Simulation summary

r2SCAN+rVV10 run on PbSnSSe (R3m), (11-20) surface plane, 8.5 Å thick layer finished: surface energy = 0.33 J/m²
GGA-PBE run on trigonal dititanium carbide (R-3m), (11-20) surface plane, 4.6 Å thick layer finished: surface energy = 2.86 J/m²
DFT-LDA run on OsCoSb4 (P2/m), (110) surface plane, 5.6 Å thick layer finished: surface energy = 0.70 J/m²
PET-MAD-S 1.6+D3(BJ) (machine-learned potential) run on zinc-blende indium phosphide, (110) surface plane, 16.9 Å thick layer finished: surface energy = 0.85 J/m² [expt.: surface energy = 0.86 J/m² ((110) face, fracture surface energy)]
r²SCAN run on Sr2MgWO6 (I4/m), (100) surface, 8.3 Å film finished: surface energy = 1.52 J/m²
revPBE run on AuIn2Sn2 (C2/m), (001) surface plane, 19.1 Å thick layer (remark: doubtful: it includes the strain energy of another functional's geometry) finished: surface energy = 0.27 J/m²
GGA-PBEsol run on TiGe2O6 (C2), (001) surface plane, 17.3 Å thick layer finished: surface energy = 0.71 J/m²
DFT-LDA run on ordered In0.5Ga0.5As (Cm), (010) surface plane, 8.4 Å thick layer (remark: doubtful: it includes the strain energy of another functional's geometry) finished: surface energy = 0.66 J/m²